- the gas-phase dissociative electron attachment e⁻ + AgO → Ag⁻ + O: ωB97M-V//ωB97X-D3(BJ) (remark: not checked against measurements; unsure, as CCSD(T) disagrees) thermochemical threshold at 0 K 1.01 eV
- rutile TiO2–SnO2 with (101) superlattice ordering, 1 and 1 cation planes in turn, stress-free, space group Pc, the ideal rutile cell's axes, single domain at 0 K and fixed strain: LDA (remark: the same calculation in r2SCAN+rVV10 missed its lab check; the cell is polar, so this may be a frozen ferroelectric's response; undoped rutile TiO2 comes out much too soft) effective dielectric permittivity across the layers for a field swing of ±1 MV/cm 23.5, polarization induced by 1 MV/cm (normal to the layers, in the stiffer sense) 1.98 μC/cm², energy density stored at 1 MV/cm (normal to the layers, in the stiffer sense) 0.99 J/cm³, polarization induced by 1 MV/cm (normal to the layers, in the softer sense) 2.00 μC/cm², energy density stored at 1 MV/cm (normal to the layers, in the softer sense) 1.00 J/cm³